{"compound": "Te5Se (100)", "space_group": "C2, No. 5", "system": "11.7 Å film", "method": "LDA", "remark": "doubtful: it includes the strain energy of another functional's geometry", "γ_surf [J m-2]": 0.69}